First-principles data

formula & symmetry & system & method & computed smallest valence-to-conduction band gap at the same k-point [eV] \\
\hline
SiGe & C2/c & P = 2 GPa & MS2 & 1.013 \\